Simulation summary

low-density amorphous structure of InGaZnO4 at 4.75 grams per cubic centimetre, O atom (bonded to 1 Ga and 2 Zn; 3.33 Å from the defect) at interstitial H (charge +1; as a hydroxyl; nearest metals Ga at 2.4 Å, Zn at 2.5 Å, Zn at 2.7 Å, Zn at 2.7 Å and Zn at 3.2 Å) by LAK on r2SCAN geometries (remark: such values missed their lab check; a learned potential made the glass) -> quadrupole coupling C_Q of ¹⁷O 5.04 MHz